Crystal	Space group	Theory	Static dielectric constant κ	experimental value
monoclinic GaAlO3	C2/m	r²SCANh	9	-
defect chalcopyrite ZnGa2Te4	I-4	r²SCAN+rVV10	12	-
tetragonal CuIn3Sb2Te2	P-4m2	HSEsol	14	-
Y2ZrO5	P21/c	r²SCAN	29	-
tetragonal Li2CaSiO4	I-42m	r²SCAN	9	-
rhombohedral Na2TiTeO6	R3	r²SCANh	10	-
gamma-Mg2GeO4	-	HSE	8	-
HfMoO4	P2/c	r²SCAN, with HSE06's ε∞	27	-
orthorhombic AgZn2F5	Cmcm	r²SCAN0	7	-
ScCrO3	Pnma	r²SCAN+U, with HSE06's ε∞	19	-
orthorhombic GeS2	-	r²SCAN+rVV10	7	-
layered LiNbO2	-	r²SCAN	15	-
trigonal Ba3ZnTa2O9	P-3m1	r²SCANh	34	static permittivity = 30 (perovskite, 298 K)